Calculated properties

At the PBEsol level, the neutral point defect V_S (next to 1 Pt and 2 Sn) in a sheet of TaSnPtS6 (27-atom supercell) shows a DOS near EF (about ±0.4 eV) of 0.258 states/eV per atom.

At the r²SCAN level, the (001) face of TaIr [Pmma] (14.4-Å-thick slab) shows a DOS near EF (about ±0.4 eV) of 0.775 states/eV per atom.

At the r²SCAN level, the neutral point defect Cr_Ta (site 1 of 3) in Ta2CrC3 [P-3m1] (48-atom supercell) shows a DOS near EF (about ±0.4 eV) of 0.308 states/eV per atom, a spin polarization P close to the Fermi level of 23.53 %, a total magnetic moment per cell of 21.42 μB and a largest on-site spin moment of 2.397 μB.

According to LDA, the point defect Zn_Pd (site 4 of 4) in RhPt4Pd7 [P-3m1] (Zn doping level: 14.3%) has a DOS near EF (about ±0.4 eV) of 1.407 states/eV per atom.

At the rVV10 level, the neutral point defect V_Hf in HfZrTiTe6 [P3m1] (36-atom supercell) shows a DOS near EF (about ±0.4 eV) of 0.538 states/eV per atom.

At the HSE06 level, the point defect Ga_Sn in Pd6SnTe2 [Cm] (site fraction 1/4) shows a DOS near EF (about ±0.4 eV) of 0.314 states/eV per atom.

At the PBEsol level, the neutral point defect Al_Zr in Zr2AlN [R-3m] (52-atom supercell) shows a DOS near EF (about ±0.4 eV) of 0.393 states/eV per atom.

At the r²SCAN level, the neutral point defect Sn_i in Ba2Mg4Sn3Ge [P-4m2] (30-atom supercell) shows a DOS near EF (about ±0.4 eV) of 0.224 states/eV per atom.

According to HSE12s, WCoGe2Si2 [P4/mmm] has a DOS near EF (about ±0.4 eV) of 0.175 states/eV per atom.

At the PBEsol level, the neutral point defect V_Ir in TaIrRh [P63/mmc] (36-atom supercell) shows a DOS near EF (about ±0.4 eV) of 0.578 states/eV per atom.

At the r²SCAN+rVV10+SOC level, the neutral point defect V_Zn (site 1 of 3) in Sc4IrZn3 [P4/mmm] (32-atom supercell) shows a DOS near EF (about ±0.4 eV) of 0.588 states/eV per atom.

According to PBEsol, the point defect As_O (site 2 of 2) in paramelaconite (Cu4O3) (As doping level: 8.33%) has a DOS near EF (about ±0.4 eV) of 0.381 states/eV per atom, a spin polarization P close to the Fermi level of 0.20 %, a total magnetic moment per cell of 1.849 μB and a largest on-site spin moment of 0.311 μB.

At the HSE06 level, MoNi7 [P-6m2] shows a DOS near EF (about ±0.4 eV) of 0.680 states/eV per atom.

At the AM05 level, K substituting for La (15-fold site) in LaPtSn2 [P21/m] (1 in 8) shows a DOS near EF (about ±0.4 eV) of 0.391 states/eV per atom.

According to vdW-DF3-opt2, Ir2Sn [Pnma] has a DOS near EF (about ±0.4 eV) of 0.560 states/eV per atom.

According to HSE06, the point defect Ga_In in CoCuIn [Cmcm] (site fraction 1/8) (remark: doubtful: the run may have ended in a false, metastable or unconverged electronic or spin state) has a DOS near EF (about ±0.4 eV) of 0.304 states/eV per atom, a spin polarization P close to the Fermi level of -4.99 %, a total magnetic moment per cell of 0.465 μB and a largest on-site spin moment of 2.120 μB.

At the r²SCAN level, BaSr [P63/mmc] shows a DOS near EF (about ±0.4 eV) of 1.482 states/eV per atom.

At the r²SCAN level, Sc3HfPt12 [P4/mmm] shows a DOS near EF (about ±0.4 eV) of 0.519 states/eV per atom.

According to PBEsol, a neutral Fe vacancy (site 2 of 2) in FeNi2 [P-62m] (27-atom cell) has a DOS near EF (about ±0.4 eV) of 1.014 states/eV per atom, a spin polarization P close to the Fermi level of -42.33 %, a total magnetic moment per cell of 32.27 μB and a largest on-site spin moment of 2.900 μB.

According to PBEsol, Pd5AuIn2 [I4/mmm] (remark: doubtful) has a DOS near EF (about ±0.4 eV) of 0.531 states/eV per atom.

At the HSE06 level, FeSN [Pmn21] shows a DOS near EF (about ±0.4 eV) of 0.020 states/eV per atom and a largest on-site spin moment of 1.006 μB.

According to r²SCAN, the point defect Ba_La (3-fold site) in La5Ru2Zn [Fmmm] (site fraction 1/20) has a DOS near EF (about ±0.4 eV) of 0.859 states/eV per atom.

At the SCAN+rVV10 level, Al4Zr4TeSe3 [I4mm] shows a DOS near EF (about ±0.4 eV) of 0.662 states/eV per atom.

According to PBEsol, U2CrN3 [Immm] has a DOS near EF (about ±0.4 eV) of 1.288 states/eV per atom, a spin polarization P close to the Fermi level of 26.91 % and a largest on-site spin moment of 0.755 μB.